DFT results

[ωB97M-V without VV10//ωB97X-D3(BJ)] gaseous SiF3(hfac), name: trifluoro(hexafluoroacetylacetonato)silane (remark: not checked against measurements): mean static electronic polarizability ⟨α⟩ = 14.0 Å^3
[ωB97M-V without VV10//ωB97X-D3(BJ)] gaseous ZrCp(NMe2)3, name: (cyclopentadienyl)tris(dimethylamido)zirconium (remark: not checked against measurements): mean static electronic polarizability ⟨α⟩ = 29.7 Å^3
[ωB97M-V without VV10//ωB97X-D3(BJ)] gaseous TiFCl, name: chlorofluorotitanium (remark: not checked against measurements): mean static electronic polarizability ⟨α⟩ = 8.91 Å^3
[ωB97M-V without VV10//ωB97X-D3(BJ)] gaseous Hf(NEtMe)2, name: bis(ethylmethylamido)hafnium (remark: not checked against measurements): mean static electronic polarizability ⟨α⟩ = 25.8 Å^3
[ωB97M-V without VV10//ωB97X-D3(BJ)] gaseous SrH, name: strontium monohydride (remark: not checked against measurements): mean static electronic polarizability ⟨α⟩ = 24.3 Å^3
[ωB97M-V without VV10//ωB97X-D3(BJ)] gaseous TiCl(OH)3, name: chlorotrihydroxotitanium (remark: not checked against measurements): mean static electronic polarizability ⟨α⟩ = 9.49 Å^3
[ωB97M-V without VV10//ωB97X-D3(BJ)] gaseous FeI2(CO)4, name: tetracarbonyldiiodoiron (remark: not checked against measurements): mean static electronic polarizability ⟨α⟩ = 23.1 Å^3
[ωB97M-V without VV10//ωB97X-D3(BJ)] gaseous Rh(PF3)3, name: tris(trifluorophosphine)rhodium (remark: not checked against measurements): mean static electronic polarizability ⟨α⟩ = 16.3 Å^3
[ωB97M-V without VV10//ωB97X-D3(BJ)] gaseous HfF(NMe2)2, name: bis(dimethylamido)fluorohafnium (remark: not checked against measurements): mean static electronic polarizability ⟨α⟩ = 18.3 Å^3
[ωB97M-V without VV10//ωB97X-D3(BJ)] gaseous Ti(NMe2)4, name: tetrakis(dimethylamido)titanium (TDMAT) (remark: not checked against measurements): mean static electronic polarizability ⟨α⟩ = 27.4 Å^3
[ωB97M-V without VV10//ωB97X-D3(BJ)] gaseous SbClBr2, name: dibromochloroantimony (remark: not checked against measurements): mean static electronic polarizability ⟨α⟩ = 14.9 Å^3
[ωB97M-V without VV10//ωB97X-D3(BJ)] gaseous FeOBr, name: bromooxoiron (remark: not checked against measurements): mean static electronic polarizability ⟨α⟩ = 8.47 Å^3
[ωB97M-V without VV10//ωB97X-D3(BJ)] gaseous Fe(PF3), name: (trifluorophosphine)iron (remark: not checked against measurements; a ground state's spin is unsure): mean static electronic polarizability ⟨α⟩ = 13.3 Å^3
[ωB97M-V without VV10//ωB97X-D3(BJ)] gaseous MoSF, name: fluorosulfidomolybdenum (remark: not checked against measurements): mean static electronic polarizability ⟨α⟩ = 9.61 Å^3
[ωB97M-V without VV10//ωB97X-D3(BJ)] gaseous TiOBr2, name: dibromooxotitanium (remark: not checked against measurements): mean static electronic polarizability ⟨α⟩ = 11.8 Å^3
[ωB97M-V without VV10//ωB97X-D3(BJ)] gaseous Te(OH)2, name: dihydroxotellurium (remark: not checked against measurements): mean static electronic polarizability ⟨α⟩ = 7.28 Å^3